Compound & Symmetry & System & Method & Remark & Result \\
\hline
pristine mixed-dimer-terminated InP(001)-2×4 & - & neutral B atom on In's site, lateral cell area of 2.77 nm² & RPBE//r²SCAN+rVV10 & r2SCAN+rVV10 missed its lab check; includes a rearrangement of the surface & segregation energy from the sixth atomic layer to the second atomic layer (a fourfold site next to one cation) (negative if favourable) -0.43 eV \\
ordered Hf0.5Zr0.5O2 & Pc & pair made of a silicon dopant on a hafnium site and a missing oxygen atom (Si(Hf)–v(O)), O site, CN = 2 Hf + 2 Zr, ⟨d⟩ = 2.19 Å, M = 1 μB (q = +1) and 0 μB (q = 0), metastable geometry for q = 0 & DD-r²SCAN & one charge is never the lowest (negative U) & mass-weighted atomic displacement between the relaxed +1 and 0 charge states 2.26 amu^½ Å; max. atomic displacement, +1/0 0.11 Å \\
gallium dangling bond bonded to three N with Zn substituted for the gallium atom, near the interface of Si3N4 on the polar faces of GaN & - & Si3N4/GaN interface 1, gallium-polar (0001) orientation of the GaN, 0.6 Å into the GaN & hybrid DFT (HSE06) & one site in one model & net spin magnetic moment in charge state 0 0.00 Bohr magnetons; shortest bond length of the Zn atom, to N, charge state 0 1.955 Å; Q(Zn) from IAO analysis, charge state 0 1.44 e \\
rutile tin(IV) oxide & - & palladium dopant on a tin site (Pd(Sn)), charge +1, spin 1/2, about C2v symmetry, nucleus: O with 1 Pd at 1.95 Å and 2 Sn at 2.27 Å, with the most spin & DD-PBE0 on HSE06 geometries & - & ¹⁷O isotropic hyperfine coupling constant -56.2 MHz; ¹⁷O anisotropic HFCC A_aniso (A∥ = A_iso + 2A_aniso) -115 MHz; ¹⁷O quadrupole coupling constant -9.19 MHz; Voronoi spin population of the atom 0.773 electrons \\
clean Si(100)-p(2×2) surface with asymmetric dimers & - & Cl atom (bonded to Mo) of intact adsorbed MoO2Cl2, adsorbed at an areal density of 0.85/nm² & r²SCAN+rVV10 & at best metastable, as a reacted form is lower & bonded Cl–Mo distance 2.25 Å; height along the surface normal, measured from the adsorbate-free slab's topmost heavy atom 3.7 Å \\
Al6Re & Cmcm & pair made of nitrogen at an interstitial site and a missing aluminum atom (N(i)–v(Al)), vacancy on the 8f Al site, in another hole beside the vacant site & DFT (r2SCAN) & not checked against measurements & formation energy relative to that of another arrangement of the same pair -0.39 eV; formation energy relative to the most stable N site in the extreme Al-rich limit, where a native defect has zero formation energy 1.44 eV; formation energy relative to the most stable N site in the extreme Re-rich limit, where a native defect has zero formation energy 0.93 eV; formation energy above that of the most favorable N site, for chemical potentials at the middle of their allowed range 1.15 eV \\
glassy TiSi2O6 & - & one He atom & r²SCAN+rVV10 & not checked against measurements; a learned potential made the glass & energy barrier for permeation from the gas phase to the highest saddle point on the most favourable path through the glass, median across 5 simulation cells 0.25 eV; median ZPE-corrected permeation barrier over 5 cells, from the free gas to the highest point of the easiest path through the amorphous network 0.30 eV \\
hcp Ru(0001) / 4 atomic planes of hcp Ti(0001) / CsCl-type RuAl(110) junction & - & stack listed bottom to top, 12:10:6 surface unit cells, maximum strain 3.7%, twist between close-packed rows of successive crystals 27° then 21° & DFT (r2SCAN) & an idealized interface & interlayer spacing (between the Ti and the upper RuAl) 2.27 Å; shortest Ti-Al nearest-neighbor distance between the Ti film and the top RuAl 2.62 Å; shortest Ti-Ru nearest-neighbor distance between the Ti film and the top RuAl 2.32 Å \\